First-principles data

K2PdBr2Cl2 (Cmmm)
functional: r2SCAN+rVV10
enthalpy of formation: -1.5 eV/atom